compound  case  functional  remark  ¹¹⁵In nuclear quadrupole coupling constant (C_Q) [MHz]  electric-field-gradient (EFG) asymmetry η
low-density non-crystalline InGaZnO4 (mass density 5.53 g/cm³)  In atom (bonded to 6 O; 3.75 Å from the defect) at interstitial H (charge -1; as H on metal; nearest metals In at 1.8 Å, In at 2.3 Å, Ga at 3.2 Å, Zn at 3.5 Å and Ga at 3.5 Å)  r²SCAN  such values missed their lab check, which had only other elements; a learned potential made the glass; usually not the lowest form at this charge; the sign means little, as η is near 1  211  0.93